Calculated properties

[MACE-MPA-0 (machine-learned potential)] Y₃Sc₂AlN₆ [No. 8], biaxially strained by +1.6% in the (100) plane, cell otherwise fixed: E_strain = 8.679 meV atom⁻¹, average in-plane stress (tensile positive) = 6.267 GPa
[r2SCAN meta-GGA] CsNaPdI2Br4 [I-4m2], at 1.5 GPa: lattice constant a = 8.174 Å, c = 8.700 Å, density = 4.775 g cm⁻³, average nearest-neighbor distance = 2.813 Å, shortest Na–X distance (X in the first shell) = 3.643 Å, longest center-to-vertex distance in the Na coordination polyhedron = 3.643 Å
[PBE+D3(BJ)] ordered HfS₁.₂Se₀.₈ [No. 8], biaxially strained by -3% in the (001) plane, cell otherwise fixed (remark: doubtful): E_strain = 22.33 meV atom⁻¹
[SevenNet-0+D3(BJ) (machine-learned potential)] Hf2ZrSe6 [P-3m1], +0.8% biaxial strain in the (0001) plane (remark: without LO-TO splitting): ω_max(Γ) = 243 cm-1
[DFT (PBEsol)] ordered Cd₀.₆Hg₀.₂Zn₀.₂S [No. 8]: bulk modulus K = 64 GPa
[MACE-MPA-0 (machine-learned potential)] MoTe2, sheet, +6% uniaxial strain along a shortest lattice vector, other dimensions held: E_strain = 20.96 meV atom⁻¹, uniaxial stress (tension positive) = 2.929 N/m
[PET-OMat-S (machine-learned potential)] MnZn₄ [No. 229], -1% strain applied along the [001] axis (remark: not the ground state): E_strain = 0.149 meV atom⁻¹, axial stress under uniaxial loading (tensile positive) = -0.260 GPa
[DFT-LDA] tetragonal MoGe₂: electronic density of states near the Fermi level (within about 0.2 eV) = 0.258 states/eV per atom, mean magnitude of the group velocity on the Fermi surface = 3.909 10⁵ m/s